Calculated properties

Q: What does PBEsol give for GdSn2 (space group Cmcm, orthorhombic)?
A: The cell volume per atom is 25.6 A^3/atom.